Simulation summary

In2SnS (space group I-42d), interstitial He by the study of a defect (r2SCAN+rVV10, against HSE06's band edges) => defect formation enthalpy at mid-gap EF under the growth conditions most favourable to the defect 0.49 eV, formation energy of the interstitial with the Fermi level at midgap, referenced to the pure element 0.49 eV
Ag6AuSn (space group Pmm2) by r2SCAN+rVV10 => incompressibility 110 GPa
CuNb3O8 (space group P21/c) by r2SCAN, for its lowest face => surface formation energy per unit area 0.72 J m-2, surface ionization energy 6.64 eV
Li2ZnF4 (space group P4122) by PBE0 => calculated Eg (direct) 8.45 eV, calculated density 3.53 g cm⁻³, formation energy with respect to competing phases -1 meV atom⁻¹
Cu15Mg8GeO32 (space group C2/m) by r2SCAN+U => enthalpy of formation -1.30 eV per atom
ScFe6Al6 (space group Immm) by r2SCAN, by a search for non-collinear orders => M_tot (noncollinear) 11.67 μB per formula unit
Zr2AlC MAX phase, isolated Ni solute atom by DFT-r2SCAN => ΔV_rel(Ni) -4.2 Å³
Sr7CaRh8Te8O48 (space group C2) by DFT-r2SCAN => calculated density 5.40 g cm⁻³, formation energy with respect to competing phases 11 meV atom⁻¹, cohesion energy 4.57 eV per atom
Y12Ni6Tl (space group Im-3), (100) slab by DFT-r2SCAN => surface energy per unit area 1.22 J m-2
SrPt3Al2 (space group P6/mmm), (20-21) surface by DFT-r2SCAN => work function 3.72 eV
Rb3GeSe3 (space group C2/c), start: r²SCAN by GW (G₀W₀@r2SCAN) => calculated energy band gap 3.53 eV
MgZnSe2 (space group Pmn21) by r2SCAN+rVV10 => enthalpy of formation -1.13 eV per atom